At the r2SCAN on r2SCAN+rVV10 geometries level, a surface O atom (bonded to H and Hf, and to Sn of the adsorbate; level with the adsorbate-free surface's top heavy atom; one of 2 alike) beside reacted Sn(NMe2)4 (turned into C8H25N4Sn (with H from the slab, on Hf and O)) on hydroxylated (-111) surface of monoclinic HfO2 (2.3 terminal OH/nm², 2.3 bridging OH/nm², 2.3 H2O/nm²) (θ = 0.76 nm⁻²) (remark: other products may be lower) shows a ground-state q_Bader(O) of -1.30 e, a Bader charge of O with the core hole (hole charge included) of -1.00 e and a highest minus lowest initial-state O 1s core-level shift (CLS) among like atoms of 0.18 eV. According to transition-state theory with Eckart tunneling on r2SCAN-D4//ωB97X-D3(BJ), the gas-phase reaction WO2Cl2 + CH3CH2OH → WO2(CH3CH2O)Cl + HCl (remark: the same calculation in ωB97M-V missed its lab check on rates) has a log10(k∞/cm³ molecule⁻¹ s⁻¹) at 100 °C of -15.6, a log10(k∞/cm³ molecule⁻¹ s⁻¹) at 200 °C of -15.5, a log10(k∞/cm³ molecule⁻¹ s⁻¹) at 300 °C of -15.4 and a log10(k∞/cm³ molecule⁻¹ s⁻¹) at 400 °C of -15.3. At the binary-encounter-Bethe (BEB) theory on G0W0 levels//ωB97X-D3(BJ) level, gaseous GaCl(NH2)2 (name: diamidochlorogallium) (remark: not checked against measurements) shows an electron kinetic energy at the ionisation cross-section peak (E_peak) of 76 eV. At the DFT (r2SCAN) level, aluminum arsenide (F-43m, cubic) ((111)[11-2] shear superimposed on a constant hydrostatic tensile stress of 2 GPa, other stress components relaxed, stress and strain relative to the hydrostatic state) (remark: not checked against measurements; another distortion may set in much earlier) shows an ideal shear strength τ_max (first peak of true stress vs. strain) of 7.30 GPa and an engineering shear strain at peak shear stress of 45.5 %. According to DFT (r2SCAN), ZnTe (F-43m) with Br on 3.12% of the Te sites (5.6×10²⁰ cm⁻³) (periodic array of neutral dopants, at the undoped r2SCAN+rVV10 lattice, no spin-orbit coupling) (remark: not checked against measurements) has a Fermi energy measured from the bottom of the conduction band for rigid filling of the undoped host bands with as many electrons of 0.576 eV and a DOS at the Fermi level in the rigid-band approximation (undoped host, same electron density) of 3.6e+21 per eV per cm³. According to r2SCAN+rVV10, 4H polytype SiC(11-20), adsorbed Cl coverage 14.9 nm⁻² on the initially clean surface (1.07 nm² slab cell) (remark: a rebuilt layer, which a real surface needn't reach; from a provisional projection) has a baseline mean ICOHP per surviving Si–C back bond, prior to modification, surface Si that goes on to bond 1 added Cl of -7.50 eV and a mean ICOHP per intact Si–C back bond in the modified surface, surface Si carrying 1 added Cl of -7.48 eV. According to r2SCAN on HSE06 geometries, F on O's site next to La on Zr's site in HfZrO4 (Pc) (polar orthorhombic phase, Hf and Zr in alternate (001) planes, charge +1, spin 1/2, on the O site with 2 Hf and 1 Zr at a mean 2.11 Å, about C1 symmetry, nucleus: O with 1 O at 2.07 Å, 1 Hf at 2.09 Å, 1 Zr at 2.12 Å and 1 La at 2.32 Å, with the most spin) (remark: a lower, rearranged state exists) has a ¹⁷O nuclear quadrupole coupling e²Qq/h of -8.05 MHz and a site spin magnetisation (Voronoi-cell integration) of 0.489 electrons. According to r2SCAN+rVV10, the etch step (*Ge)(*Si)(*SiF)GeF + HF(g) → (*Ge)(*SiF)GeF2 + *SiH (HF breaking the Ge-Si back bond) on Si0.5Ge0.5(100)-(2×1), with one F on each dimer atom (at the Ge that starts bonded to F at 1.75, Si at 2.40, Si at 2.47 and Ge at 2.44 Å, whose 2.40 Å bond breaks, 1.22 nm² cell) (remark: not checked against measurements; one random arrangement of the alloy) has a pre-reaction adsorption energy (negative = favorable) of -0.60 eV and an E(product) − E(separated reactants) of -0.05 eV. According to ωB97M-V/C-PCM//B3LYP-D4, the wet-etch step in which H3PO4 in water breaks the Si-O bond of the SiO2 cluster model Si(OSiH3)(OH)2-OSiH3 (1 M etchant, 2 more waters treated explicitly, associative channel) (remark: this method missed its lab check; in ωB97M-V/SMD it lies below a neighboring minimum, so is no barrier from that side) has a free energy of the third transition state (Si-O bond breaking) with respect to the isolated reactants at 25 °C of 55.2 kJ mol⁻¹. At the RPBE on r2SCAN+rVV10 geometries level, a lone Ta atom on unsupported monolayer 1H-MoS2 with one S vacancy on the upper face, under 2% in-plane biaxial tension (remark: the same calculation in r2SCAN+rVV10 missed its lab check) shows a binding strength at the deepest site, measured from the isolated atom (positive if bound) of 5.50 eV, a penetration transition-state energy vs. free atom of -2.50 eV, a relative energy of the deepest site (zero: adatom on pristine sheet) of -2.93 eV and a saddle-point energy for permeation through the sheet, relative to an adatom on the pristine sheet of 0.07 eV. According to PBEsol ΔSCF on r2SCAN+rVV10 geometries, a C atom (in C2H6In; bonded to 3 H and In; one of 2 alike) of the adsorbed product of the step O-H* + InMe3 → O-InMe2* + CH4 on (10-10)-oriented AlN whose outermost Al atoms each carry one OH and whose outermost N atoms each carry one H (θ = 1.08 nm⁻²) (remark: its lab check passed, but had no case like this; the surface is metastable, as it has a lower form; the product may have lower forms) has an EB(C 1s) (adsorbate-free surface E_vac = 0, calibrated to one experimental line) of 288.60 eV. At the B2GP-PLYP-D3(BJ)//ωB97X-D3(BJ) level, the gas-phase dissociative electron attachment e⁻ + Mn(OH)(acac) → Mn(acac)⁻ + OH (acac: acetylacetonato) (remark: not checked against measurements) shows a reaction threshold energy from thermochemistry at 0 K of 3.94 eV. At the RPBE//r2SCAN+rVV10 level, the reaction MgCl2* + en(g) → MgCl2(en)* (en = ethylenediamine) at a top Mg atom (originally bonded to 5 O) on bare MgO(100) (1.41 nm² cell) (remark: not checked against measurements; a state may be metastable) shows a reaction energy of the ligand's uptake of -0.44 eV. According to r2SCAN ΔSCF on r2SCAN+rVV10 geometries, a surface Pd atom (bonded to H and 9 Pd; level with the adsorbate-free surface's top heavy atom; one of 5 alike) beside reacted SiH2Cl2 (split into Cl2Si (on Pd) and 2 × H (on Pd)) on bare Pd(111) (coverage 0.95 per nm²) (remark: its lab check passed, but had no case like this; other products may be lower) has a Pd 3d5/2 core-level binding energy relative to EF (calibrated against one experimental peak) of 335.08 eV, a binding energy offset of the palladium 3d5/2 photoemission peak from the substrate's own peak of 0.00 eV, a Pd 3d5/2 CLS in the initial-state approximation, relative to the substrate peak of -0.28 eV and a screening component of the substrate-referenced palladium 3d5/2 binding-energy shift of 0.28 eV. At the hybrid DFT (HSE06) level, Pb on Zn's site in wurtzite ZnO (P63mc) (in its lowest form at each charge) (remark: not checked against measurements) shows a defect relaxation volume in charge state +2 at EF = E_VBM of 15.2 Å3, a relaxation volume ΔV_rel of the +2 charge state, Fermi energy at the conduction band edge of 20.4 Å3, a change in formation energy per unit tensile biaxial strain in the (001) plane for charge state +2 with the Fermi level at the valence band maximum of -200 meV/% and a formation energy change per unit tensile strain under [100] uniaxial stress, q = +2, EF at the valence band maximum of -56 meV/%. At the DFT (PBEsol) level, rocksalt-structured AlN with 8.33% of its cation sites taken by Sr and 8.33% by Ge (fully relaxed, single Al40Sr4Ge4N48 SQS) (remark: the same calculation in r2SCAN+rVV10 missed its lab check) shows an energy relative to the wurtzite phase of 356.4 meV per formula unit. According to a mean-field microkinetic model on optB88-vdW//rev-vdW-DF2 (worse than guessing on published processes), thermal ALD of Ti5Si3 on Si/Ti-terminated Ti5Si3(0001) from Ti(N(CH3)2)2Cl2, then Si2H6 (doses: 10 Pa for 2 s then 100 Pa for 10 s, with 5 s purges) (remark: this model missed its lab check; growth from the precursor alone may be false; the model has no sink for the precursor's carbon, so any that stays limits growth; no growth of Ti5Si3, with solid SiC favoured; that may be false, as this functional puts deposition too far uphill; the precursor alone deposits more if its residues can form a compound) has a net growth per cycle of silicon at a deposition temperature of 400 °C of 0.00 atoms/nm² and a net growth per cycle of titanium at a deposition temperature of 400 °C of 0.00 atoms/nm². At the PBEsol on r2SCAN geometries level, one impact of a neutral 50 eV Ar atom on bare W(110) surface (target at 0 K, bombarded at 55° to the normal, line of incidence 1.26 and 1.01 Å from two W atoms in the top surface plane, when the incident particle experiences the largest force) (remark: not checked against measurements; one trajectory, not a mean) shows an E_pot − E_pot(slab at rest, projectile at ∞) of 16.45 eV. At the LAK with a full core hole on r2SCAN geometries level, an O atom (of a hydroxyl; neighbours Ga at 1.97 Å (which has 5 O), In at 2.15 Å (6 O), Zn at 2.21 Å (5 O); H at 0.997 Å; 1.0 Å from the defect) at interstitial H (charge +1; as a hydroxyl; nearest metals Zn at 2.5 Å, Ga at 2.6 Å, In at 2.6 Å, Ga at 2.8 Å and Ga at 2.8 Å) in amorphous In-Ga-Zn oxide (In:Ga:Zn = 1:4:1) (1 eV broadening, energy scale calibrated to ZnO's measured peak) (remark: such values missed their lab check; a learned potential made the glass; includes a lasting rearrangement of the glass) shows a leading-edge position of the O K-edge XAS at σ_abs = 0.25 Mb of 533.75 eV, an O K-edge XAS intensity-weighted average energy (IWAE, 528–548 eV) of 539.69 eV, an energy of the 1st of 2 peaks in the oxygen K-edge X-ray absorption spectrum of 538.9 eV and an energy of the 2nd of 2 maxima in the oxygen K-edge X-ray absorption spectrum of 546.1 eV. At the DFT-LDA level, Ga-doped polar orthorhombic Hf0.5Zr0.5O2 (Pca2₁) with Ga on 12.5% of cation sites and charge-compensating vacancies on 3.12% of O sites (film orientation (001), biaxial strain -2%, one Hf14Zr14Ga4O62 SQS, switching path: uniform, via tetragonal) (remark: not checked against measurements; the tetragonal structure is distorted) shows a barrier height for polarization switching of 93.8 meV per formula unit, a total energy change on polarization reversal with the dopant configuration frozen of 68.0 meV per formula unit and a spontaneous polarization Ps (half the switched charge along c) of 47.2 μC cm⁻². At the DFT (r2SCAN) level, an interstitial B atom (B_i) in palladium silicide (P-62m, hexagonal) (B at its preferred site, with 2 Si and 3 Pd in its coordination shell) shows a net Bader charge of boron of -0.55 e and a QTAIM atomic basin volume of B of 9.3 Å3. At the ωB97M-V/C-PCM//B3LYP-D4 level, germanium-silicon bond oxidation by an aqueous etchant of H2O2 plus HCl in the GeH(OH)2-SiH3 cluster used to model SiGe (3 extra explicit H2O, preassociated etchant at 1 mol/L, multistep oxidation) (remark: this method missed its lab check) shows a free energy of the pre-reaction complex with respect to the isolated reactants at 25 °C of 12.9 kJ mol⁻¹, a free energy ΔG of the first reaction intermediate (scissile bond intact) relative to the separate reactants at 25 °C of 40.7 kJ mol⁻¹, a ΔG of IM2 relative to isolated reactants at 25 °C (bond broken, vacated site empty) of 18.8 kJ mol⁻¹, a ΔG‡ of TS3 (step with 3 H transfers) with respect to the separated reactants at 25 °C of 37.0 kJ mol⁻¹, a G(Int3) − G(separated reactants), bond broken, nothing in its place, 25 °C of -22.7 kJ mol⁻¹ and a Gibbs energy of the fourth transition state relative to the separated reactants (Ge-O forms, O-O breaks and 2 H transfers, 25 °C) of 33.2 kJ/mol. According to rev-vdW-DF2, SiH4 adsorbed on the Br-precovered (6.4 nm⁻²), Si-terminated (112) surface of tetragonal WSi2 (slab cell with a surface area of 1.24 nm²) (remark: this method missed its lab check on clean surfaces; the surface itself rearranges; the layer has a lower arrangement that the search missed) has an adsorption energy, with more negative values meaning stronger binding of -0.21 eV and a ΔE_ads relative to the clean surface (positive = weaker adsorption) of 0.02 eV. According to transition-state theory on r2SCAN+rVV10 with PBEsol's prefactor, a lone Ti adatom at a step of V(110) whose edge runs along a close-packed row (remark: this method missed its lab check on barriers; the prefactor is assumed, and may be tenfold off) has a step-edge exchange rate per path for adatom descent at 25 °C of 0.22 s⁻¹, a step-edge exchange rate per path for adatom descent at 100 °C of 100 s⁻¹, a step-edge exchange rate per path for adatom descent at 250 °C of 110000 s⁻¹ and a step-edge exchange rate per path for adatom descent at 400 °C of 5.1e+06 s⁻¹. According to harmonic transition-state theory on RPBE//rev-vdW-DF2, the reaction Ni(tmeda)Cl2* → NiCl2* + tmeda* on Al/Ni-terminated NiAl(110) precovered with 21.9 Ni per nm² (1.64 nm² cell, tmeda: tetramethylethylenediamine) (remark: may include the slab's own magnetism; the path may rise further; only an estimate, as no saddle converged; may be too fast, as any rise to the separated fragments isn't counted; may be bound too weakly, as this method favours another spin) has a log10 of the reaction probability per gas-surface collision at 300 °C of 0.0. At the ωB97M-V//ωB97X-D3(BJ) level, the gas-phase protolysis Pt(CH3)3Cp + HBr → Pt(CH3)3Br + CpH shows a quantum tunnelling correction factor at 100 °C from the Eckart model for the highest transition state of 1, a quantum tunnelling correction factor at 200 °C from the Eckart model for the highest transition state of 1, a quantum tunnelling correction factor at 300 °C from the Eckart model for the highest transition state of 1 and a quantum tunnelling correction factor at 400 °C from the Eckart model for the highest transition state of 1. At the DFT (r2SCAN) level, H interstitial in an amorphous In-W mixed oxide (In:W = 14:1 by moles of metal) (site average) (remark: a learned potential made the glass; not checked against measurements; leaves out levels buried in the valence band, so may be too shallow; some of its traps are shallow in r2SCAN, and may ionise in a larger cell) shows an occupied defect-level position referred to E_CBM (Kohn-Sham), q = -1, as a hydroxyl beside two trapped electrons of -0.14 eV. At the optB88-vdW//rev-vdW-DF2 level, the reaction Ru(cymene)(tmm)* → Ru(cymene)* + tmm* on Ru(0001) precovered with 1.9 tmm per nm² (1.59 nm² cell, cymene: p-cymene, tmm: trimethylenemethane) (remark: the same calculation in rev-vdW-DF2 missed its lab check on clean surfaces' barriers; only an estimate, as no saddle converged) shows an ETS − EIS, with the adsorbed reactant as initial state of 1.90 eV and an apparent activation barrier, referenced to the gas-phase reactant of 0.61 eV. At the r2SCAN+rVV10//rev-vdW-DF2 level, the reaction CO* → C* + O* on Si-terminated TaSi2(10-12) precovered with 5.9 O per nm² (slab cell with a surface area of 1.53 nm²) (remark: the same calculation in rev-vdW-DF2 missed its lab check on clean surfaces' barriers; the barrier may be too high, as the path starts above the reactants' lowest state; the surface itself rearranges) shows a transition-state energy relative to that on the clean surface, both referenced to the gas phase of 0.15 eV. According to transition-state theory with Eckart tunneling on r2SCAN-D4//ωB97X-D3(BJ), the gas-phase abstraction Ti(N(CH3)2)2Cl2 + CH3 → Ti(CH3NCH2)(N(CH3)2)Cl2 + CH4 (remark: not checked against measurements) has a log10(k∞/cm³ molecule⁻¹ s⁻¹) at 100 °C of -15.2, a log10(k∞/cm³ molecule⁻¹ s⁻¹) at 200 °C of -14.9, a log10(k∞/cm³ molecule⁻¹ s⁻¹) at 300 °C of -14.6 and a log10(k∞/cm³ molecule⁻¹ s⁻¹) at 400 °C of -14.4. According to RPBE//rev-vdW-DF2, SiF3CH3 adsorbed on Si-terminated ZrSi2(021) (axes c < a < b) (remark: the same calculation in rev-vdW-DF2 missed its lab check) has an adsorption energy, with more negative values meaning stronger binding of 0.11 eV and a formation energy (gas-phase reference states: CH4, SiH4, HF, H2) of -3.27 eV. According to HSE06 ΔSCF, an added F atom (bonded to 1 Al at 1.84 Å; 2.1 Å into the amorphous Al2O3 from the interface) at an O vacancy with added F (charge +1; 2.1 Å into the amorphous Al2O3 from the interface) in a stack of amorphous InGaZn4O7 capped with amorphous Al2O3 (remark: atoms' shifts narrowly missed their lab check; one small model of the interface) has a core-level F 1s binding energy (on a scale that puts the mean O 1s line of the amorphous Al2O3 at 531 eV, calibrated to one measured line of each element) of 685.78 eV.